First-principles data

At the LDA level, B3 BeS shows a static permittivity of 7.2. According to PBEsol, rhombohedral Sc₂BaSnO₆ [R3] has a static permittivity of 17.2. According to PBEsol, rhombohedral Mg₂ScTaO₆ [R3] has a static permittivity of 19.0. At the PBEsol level, MgCN2 [R-3m] (+1.5% shear strain between [11-20] and [1-100]) shows a static permittivity of 8.5. At the PBEsol level, Zn2SO [Pm] (remark: doubtful) shows a static permittivity of 10.6. At the r2SCAN level, orthorhombic K₂PtS₂ [Immm] (under biaxial strain of +3% in the (010) plane, other dimensions fixed) shows a static permittivity of 9.6. According to r2SCAN, trigonal Be₂CdZnS₄ [P3m1] has a static permittivity of 8.4. According to PBEsol, rhombohedral NaLi₂BiBr₆ [R-3] has a static permittivity of 10.3.